Computed values

| Crystal | Space group | Functional | Drude plasma energy ħΩ_p [eV] | √⟨v_F²⟩ [×10⁵ m/s] | Resistivity–mean free path product (ρλ) [×10⁻¹⁶ Ω m²] | Smallest principal plasma frequency [eV] | Maximum Drude plasma frequency [eV] | ρλ product along the best axis [×10⁻¹⁶ Ω m²] |
|---|---|---|---|---|---|---|---|---|
| La2Au4Ga3Sn | P-4m2, #115 | r2SCAN | 4.95 | 6.70 | 14.2 | 4.18 | 5.29 | 12.5 |
| YZrIr2Ga4 | Amm2, #38 | r2SCAN | 3.99 | 4.38 | 14.6 | 3.00 | 4.80 | 10.2 |
| Cs2MnRhH6 | P-3m1, #164 | r2SCAN | 0.59 | 1.28 | 209 | 0.46 | 0.79 | 137 |
| ordered HgTe0.2S0.8 | P3m1, #156 | r²SCAN+rVV10 | 0.57 | 2.61 | 469 | 0.23 | 0.68 | 330 |